Task: estimate the DFT (LDA) result for a Se-for-Br substitution (Se$_{Br}$) in BBr$_2$O$_3$RbZn$_2$ (R32, #155) (1 of 8 replaced).
Answer: net spin moment of the cell 1 μB and largest spin moment on one atom 0.916 μB

Q: What does DFT (PBEsol) give for Na substituting for Ca in CaO2 (C2/c) (1 in 18)?
A: The net spin moment of the cell is 0.938 μB and the largest spin moment on one atom is 0.062 μB.

Task: estimate the r2SCAN+SOC result for a B-for-Si substitution (B$_{Si}$) in Mg$_2$O$_4$Si (Cmc2$_1$, #36) (1 of 6 replaced).
Answer: net spin moment of the cell 1 μB, largest spin moment on one atom 0.538 μB and largest orbital moment on one atom, in size 0.002 μB

Task: estimate the r2SCAN+rVV10 result for the neutral Pb vacancy (V$_{Pb}$) in a sheet of PbTe$_2$Zn (36 atoms/cell).
Answer: net spin moment of the cell 1.993 μB and largest spin moment on one atom 0.369 μB

Q: What does DFT (LDA) give for a Bi-for-Se substitution (Bi$_{Se}$) (site 4 of 4) in ordered In$_{0.5}$Ga$_{0.5}$Se (P3m1, #156) (1 of 16 replaced) (remark: doubtful: the moment doesn't fit the electron count, so bands are partly filled on this k-mesh)?
A: The net spin moment of the cell is 0.556 μB and the largest spin moment on one atom is 0.118 μB.

Q: What does DFT (PBEsol) give for a Cl-for-S substitution (Cl$_{S}$) in Al$_2$Cu$_2$STe$_3$ (C2, #5) (1 of 4 replaced) (remark: doubtful)?
A: The net spin moment of the cell is 0.333 μB and the largest spin moment on one atom is 0.035 μB.

Task: estimate the hybrid DFT (HSE06) result for a Ge-for-Al substitution (Ge$_{Al}$) in tau-AlMn (1 of 16 replaced) (remark: doubtful).
Answer: net spin moment of the cell 58.75 μB

Q: What does DFT (PBEsol) give for a Mo-for-Ga substitution (Mo$_{Ga}$) in chalcopyrite AgGaS$_2$ (I-42d, #122) (1 of 10 replaced)?
A: The net spin moment of the cell is 1 μB and the largest spin moment on one atom is 0.563 μB.